Simulation summary

Task: estimate the r2SCAN meta-GGA result for Zn solute at the (11-21)[1-100] symmetrical tilt grain boundary in hcp Ru (one impurity atom per 0.84 nm²) (remark: not checked against measurements; the host has moments that may be an artifact).
Answer: surface segregation energy from a substitutional site in bulk Ru, solute at its most stable site on either fracture surface (negative if bound) -1.84 eV